First-principles data

[r2SCAN] Ag3Sn (P4/mmm): cell parameter a = 8.454 Å, lattice constant c = 8.449 Å